{"formula": "CdZn3Se2Te2", "sg": "Pm", "case": "-2.4% biaxial strain in the (001) plane", "xc": "DFT (PBEsol)", "electron effective mass m* [mₑ]": 0.08}
{"formula": "CsHSO4 (cesium bisulfate)", "sg": "P2_1/c", "case": "(100) biaxial strain, ε = -1.5%", "xc": "DFT (PBE)", "electron effective mass m* [mₑ]": 0.51}
{"formula": "LiSbS2", "sg": "P-3m1", "xc": "DFT (PBEsol)", "remark": "doubtful", "electron effective mass m* [mₑ]": 0.24}
{"formula": "ZrAl2SrO6", "sg": "R32", "case": "P = 12 GPa", "xc": "WC", "electron effective mass m* [mₑ]": 1.39}